Computed values

thortveitite-type scandium disilicate by r2SCAN → ΔH_f -3.4 eV per atom
GdCoSi2 (Cmcm) by r2SCAN → ΔH_f -0.7 eV per atom
cubic CoBe2 (Fd-3m) by PBE → ΔH_f -0.3 eV per atom
monoclinic Sc3Ti3Al2Ge2 (P21/m) by PBE → ΔH_f -0.6 eV per atom
ScRhAl (P-62m) by r2SCAN → ΔH_f -0.9 eV per atom
tetragonal cesium lead chloride by r2SCAN+rVV10 → ΔH_f -1.8 eV per atom
orthorhombic CsPdIO5 (Imma) by r2SCAN+rVV10 → ΔH_f -0.8 eV per atom
rhombohedral CdPtCl6 (R-3) by r2SCAN+rVV10 → ΔH_f -0.9 eV per atom
tetragonal VSi2O6 (P42/mnm) by PBE → ΔH_f -2.5 eV per atom
orthorhombic Ta2BC (Cmcm) by r2SCAN → ΔH_f -0.7 eV per atom
hexagonal ZrReSi (P-62m) by r2SCAN → ΔH_f -0.8 eV per atom
trigonal GdRh2Be2 (P-3m1) by PBE → ΔH_f -0.3 eV per atom
tetragonal SrAgO2 (P4/mmm) by r2SCAN → ΔH_f -1.7 eV per atom
monoclinic YB3O6 (yttrium metaborate) (C2) by HSE06 → ΔH_f -2.9 eV per atom
Li2VIO7 (P1) by r2SCAN+U → ΔH_f -1.5 eV per atom
cubic Ti2RuOs (Fm-3m) by r2SCAN → ΔH_f -0.8 eV per atom
RbCuF4 (P4/mbm) by PBE → ΔH_f -1.9 eV per atom
tetragonal PrZnSb2 (P4/nmm) by r2SCAN+rVV10 → ΔH_f -0.7 eV per atom
triclinic MnV2O3(OH)3 (P1) by r2SCAN+U+rVV10 → ΔH_f -1.9 eV per atom
orthorhombic inverse perovskite Sr3SiO by r2SCAN+rVV10 → ΔH_f -1.5 eV per atom
Tl2PtI2Cl4 (I4/mmm) by r2SCAN+rVV10 → ΔH_f -0.8 eV per atom
orthorhombic VCrNi4 (Pmmm) by r2SCAN → ΔH_f -0.1 eV per atom
cubic Na2Pb2S3 (I213) by r2SCAN+rVV10 → ΔH_f -0.9 eV per atom
trigonal AcMg2FeH8 (P-3m1) by r2SCAN → ΔH_f -0.4 eV per atom